Simulation summary

crystal; space group; system; theory; remark; result; lab value
vacancy-ordered double perovskite Cs2SnI6; -; -; PBE+D3; -; min. optical phonon freq. at Γ (imag. as negative) 19.56 1/cm; -
trigonal Ce2ZrO6; P-3m1, trigonal; +1.6% equibiaxial strain in (0001), other strain components zero; DFT-PBE; -; "min. optical phonon freq. at Γ (imag. as negative) -69.22 1/cm; average high-frequency dielectric constant 7.506; orientationally averaged refractive index in the long-wavelength limit 2.740"; -
orthorhombic Ir2NiAgAl4; Cmmm, orthorhombic; -; SevenNet-0 (machine-learned potential); -; min. optical phonon freq. at Γ (imag. as negative) 30.97 1/cm; -
tetragonal Sc4AlN5; I4/mmm, tetragonal; P = 5 GPa; DFT-r2SCAN; -; min. optical phonon freq. at Γ (imag. as negative) -51.42 1/cm; -
monoclinic HfO2; P21/c; -; DFT-PBEsol; doubtful; min. optical phonon freq. at Γ (imag. as negative) 118.2 1/cm; -
orthorhombic CuSb2Au; Cmmm, orthorhombic; -; DFT (LDA); -; min. optical phonon freq. at Γ (imag. as negative) -31.66 1/cm; -
WS2; -; 2D form, in-plane strain: +3%, biaxial; PET-MAD-S 1.6 (machine-learned potential); -; min. optical phonon freq. at Γ (imag. as negative) 252.9 1/cm; -
hexagonal NbW3S8; P-6m2, hexagonal; -; GFN1-xTB (tight binding); -; min. optical phonon freq. at Γ (imag. as negative) 12.33 1/cm; -
orthorhombic HfZrGe2N4; Pmm2, orthorhombic; -; MACE-MPA-0 (machine-learned potential); -; min. optical phonon freq. at Γ (imag. as negative) -205.3 1/cm; -
NiCo2Te4; Fd-3m; -; DFT (LDA); -; min. optical phonon freq. at Γ (imag. as negative) 89.21 1/cm; -
InAl3O6; R3; -; DFT-r2SCAN; -; min. optical phonon freq. at Γ (imag. as negative) 182.5 1/cm; -
trigonal SiGe; P3m1, trigonal; +2.4% uniaxial strain parallel to [11-20]; DFT-PBEsol; -; min. optical phonon freq. at Γ (imag. as negative) 52.58 1/cm; -
delta-WN; P-6m2; +3% biaxial strain in the (0001) plane, other dimensions held; DFT-PBE; -; min. optical phonon freq. at Γ (imag. as negative) 370.5 1/cm; -
trigonal InAl2N2As; P3m1, trigonal; -; PET-OMat-S (machine-learned potential); -; min. optical phonon freq. at Γ (imag. as negative) 51.02 1/cm; -
half-Heusler YNiBi; F-43m; -; DFT-PBE; -; min. optical phonon freq. at Γ (imag. as negative) 143.8 1/cm; -
La2NiSi6; Amm2; -; PET-OMat-S (machine-learned potential); -; min. optical phonon freq. at Γ (imag. as negative) -153.5 1/cm; -
rhombohedral IrCo3Si4; R3, rhombohedral; (0001)-plane biaxial strain: -3%; GFN1-xTB (tight binding); -; min. optical phonon freq. at Γ (imag. as negative) 119.1 1/cm; -
BaS; P63/mmc; +1.6% uniaxial strain along [1-100]; DFT-PBEsol; -; min. optical phonon freq. at Γ (imag. as negative) 47.57 1/cm; -
tetragonal LiOH; P4/nmm, tetragonal; -2.4% uniaxial strain parallel to [110]; r²SCAN+D3(BJ); -; "min. optical phonon freq. at Γ (imag. as negative) 290.3 1/cm; average high-frequency dielectric constant 2.250; orientationally averaged refractive index in the long-wavelength limit 1.500"; unstrained LiOH (P4/nmm): refractive index = 1.46 (at 589 nm)
hexagonal AgMg4As3; P-6m2, hexagonal; -; PET-OMAD-S (machine-learned potential); -; min. optical phonon freq. at Γ (imag. as negative) -114.7 1/cm; -
wurtzite AlAs; P63mc, hexagonal; -; DFT-PBE; -; "min. optical phonon freq. at Γ (imag. as negative) 70.77 1/cm; average high-frequency dielectric constant 9.477"; AlAs (sphalerite, F-43m): electronic permittivity = 8.16 (extrapolated to high frequency)
CaGa2P2; P63/mmc; -; PET-OMAD-S (machine-learned potential); -; min. optical phonon freq. at Γ (imag. as negative) 58.52 1/cm; -
hexagonal MoSSe; P-6m2, hexagonal; (0001)-plane biaxial strain: +1%; DFT (LDA); -; min. optical phonon freq. at Γ (imag. as negative) 31.57 1/cm; -
orthorhombic SiS2; Ibam; +2.4% biaxial strain in the (001) plane, other dimensions held; r²SCAN+D4; -; "min. optical phonon freq. at Γ (imag. as negative) 64.95 1/cm; average high-frequency dielectric constant 3.669; orientationally averaged refractive index in the long-wavelength limit 1.915"; -